- H_i at the Si3N4/GaN interface for both polarities of GaN, 0.0 Å into the amorphous Si3N4 from interface 2, the N face, (000-1), of GaN against Si3N4, bonded to 1 N at charge +1, bonded to 1 N at charge -1: HISS (remark: one site in one model; a metastable level in HSE06; the defect moves or rebonds away from this site; the H stays a proton, with its electrons on the stack's own atoms; the same calculation in HSE06 missed its lab check) thermodynamic charge-state transition energy (+1/0) from the valence band top of GaN 3.65 eV
- near-interface interstitial H atom in the Al2O3-on-GaN(0001) stack, Ga-polar (0001) GaN/Al2O3 interface #1, site 1.3 Å into GaN, 1-fold coordinated to N at q = +1, 1-fold to Ga at q = -1: TASK (remark: one site in one model; a metastable level in HSE06; the H stays a proton, with its electrons on the stack's own atoms; the same calculation in HSE06 missed its lab check) thermodynamic charge-state transition energy (+1/0) from the valence band top of GaN 2.57 eV
- V_O near the SiO2/GaN interface on the polar faces of GaN, amorphous SiO2 on GaN(000-1) (N face), interface no. 2, 5.9 Å from the interface into the SiO2, site with 2 Si nearest neighbours: HISS (remark: one site in one model; a metastable level in HSE06; includes a wider rearrangement of the stack; not converged with the cell's size; the same calculation in HSE06 missed its lab check) thermodynamic charge-state transition energy (+2/+1) from the valence band top of GaN 3.06 eV, thermodynamic charge-state transition energy (+1/0) from the valence band top of GaN 2.24 eV
- vacant N site close to the coherent, pseudomorphic Al0.25Ga0.75N/GaN(0001) interface, 4.1 Å into the Al0.25Ga0.75N from interface 2, the N face, (000-1), of GaN against Al0.25Ga0.75N, at a site bonded to 1 Al + 3 Ga: HISS (remark: one site in one model; a metastable level in HSE06; the same calculation in HSE06 missed its lab check) thermodynamic charge-state transition energy (+3/+2) from the valence band top of GaN 0.86 eV, thermodynamic charge-state transition energy (+2/+1) from the valence band top of GaN 0.81 eV